Simulation summary

Formula, Symmetry, Case, Functional, Remark, Result
Ag2MgSiO4, I-4, at 2 GPa, r2SCAN meta-GGA, doubtful, hole mass (harmonic mean over directions) 2.403 m_e
tetragonal ordered Hf0.25Zr0.75S2, "P-4m2, No. 115", -, DFT (PBEsol), doubtful, hole mass (harmonic mean over directions) 0.346 m_e
rhombohedral Rb-K-Cd-Bi compound Rb2K2CdBi2, "R-3m, No. 166", "+2% equibiaxial strain in (10-10), other strain components zero", DFT (PBEsol), doubtful: the gap is so narrow that the bands may be inverted, hole mass (harmonic mean over directions) 1.207 m_e
orthorhombic gallium aluminum arsenide (Ga2AlAs3), "Cmc2_1, No. 36", Cmc21 atomic arrangement with 33% mixed pairs, r2SCAN meta-GGA, -, hole mass (harmonic mean over directions) 0.204 m_e
orthorhombic In3Al2B3P8, "P222, No. 16", (010)-plane biaxial strain: -1%, DFT-LDA, -, hole mass (harmonic mean over directions) 0.240 m_e
trigonal magnesium mercury zinc telluride (MgHgZn4Te6), "P3m1, No. 156", -, DFT (PBEsol), -, hole mass (harmonic mean over directions) 0.224 m_e
C14H16Cl2N2O6, P-1, +2.4% biaxial strain in the (100) plane, rVV10, doubtful: the result may have an error that comes from the set-up or the analysis, hole mass (harmonic mean over directions) 3.144 m_e
CdZn5STe3Se2, Pm, -, DFT (PBEsol), -, hole mass (harmonic mean over directions) 0.218 m_e
tetragonal BePb4SSe4, "I4/m, No. 87", -, r2SCAN meta-GGA, -, hole mass (harmonic mean over directions) 0.313 m_e
cubic krypton, "Fm-3m, No. 225", 8 GPa, HSE06+D3, doubtful, hole mass (harmonic mean over directions) 0.945 m_e
rhombohedral magnesium lanthanum tantalum oxide (Mg2LaTaO6), "R-3, No. 148", "+3% strain along the [11-20] axis, no transverse cell relaxation", r2SCAN meta-GGA, doubtful, hole mass (harmonic mean over directions) 2.714 m_e
β-beryllium oxide, -, -, DFT (PBEsol), -, hole mass (harmonic mean over directions) 1.190 m_e; median energy of the optical transitions 13.69 eV
CsAuSe2, P4/mbm, at 1 GPa, AK13, doubtful, hole mass (harmonic mean over directions) 1.480 m_e
monoclinic C4H6N6O3, "C2/c, No. 15", -, r²SCAN+rVV10, doubtful, hole mass (harmonic mean over directions) 3.947 m_e
rhombohedral cesium hexafluoroiodate(V), "R-3m, No. 166", -, r2SCAN meta-GGA, doubtful, hole mass (harmonic mean over directions) 5.013 m_e
CaSnS2, Fd-3m, -, DFT-LDA, -, hole mass (harmonic mean over directions) 0.484 m_e
Ag2GeS3, Cmc21, "+2.4% biaxial strain in the (100) plane, other dimensions held", DFT (PBEsol), doubtful: the gap is so narrow that the bands may be inverted, hole mass (harmonic mean over directions) 0.870 m_e
Ca2MgSi2Se7, P-421m, -, DFT (PBEsol), doubtful, hole mass (harmonic mean over directions) 0.503 m_e
tetragonal Ba2AgCuTe2F2, "P-4m2, No. 115", -, r2SCAN meta-GGA, -, hole mass (harmonic mean over directions) 0.584 m_e
monoclinic InGa6P4Sb3, "Cm, No. 8", -, r2SCAN meta-GGA, -, hole mass (harmonic mean over directions) 0.128 m_e
rhombohedral MgY2SiO6, "R-3, No. 148", -, HSE06 hybrid DFT, doubtful, hole mass (harmonic mean over directions) 1.868 m_e
monoclinic Ca4MgCdP2As2, "Cm, No. 8", (001)-plane biaxial strain: -0.5%, r2SCAN meta-GGA, -, "hole mass (harmonic mean over directions) 0.544 m_e; energy relative to the unstrained cell 0.476 meV/atom; mean in-plane stress, positive in tension -0.561 GPa"
tetragonal potassium copper selenide (KCuSe), "P4/nmm, No. 129", -, HSE06 hybrid DFT, doubtful, hole mass (harmonic mean over directions) 0.540 m_e
orthorhombic chlorogermane, "Cmc2_1, No. 36", -, MS0, doubtful, hole mass (harmonic mean over directions) 1.706 m_e
trigonal Hf2SnS3Se3, "P3m1, No. 156", -, r²SCAN+rVV10, -, hole mass (harmonic mean over directions) 0.286 m_e
monoclinic C2H2Cl4, "P2_1/c, No. 14", -, TASK, doubtful, hole mass (harmonic mean over directions) 3.131 m_e
C14H8O2, P21/c, at 1 GPa, HSE06+D3, doubtful, hole mass (harmonic mean over directions) 2.421 m_e
tetragonal scandium indium aluminum nitride (ScInAl2N4), "P4/mmm, No. 123", -, DFT (PBEsol), doubtful, hole mass (harmonic mean over directions) 0.556 m_e
orthorhombic aluminum arsenate, "C222_1, No. 20", "-3% equibiaxial strain in (001), other strain components zero", GLLB-SC, -, hole mass (harmonic mean over directions) 3.282 m_e
monoclinic C10H4As2S2, "P2_1/c, No. 14", -, r²SCAN+D3(BJ), doubtful, hole mass (harmonic mean over directions) 4.446 m_e
triclinic C4H5N3O2, "P1, No. 1", uniaxially strained by +2% along [010], rVV10, -, "hole mass (harmonic mean over directions) 1.604 m_e; energy relative to the unstrained cell 0.391 meV/atom; uniaxial stress, positive in tension 0.608 GPa"
monoclinic barium strontium oxide (BaSr2O3), "C2/m, No. 12", -, DFT (PBEsol), doubtful, hole mass (harmonic mean over directions) 1.109 m_e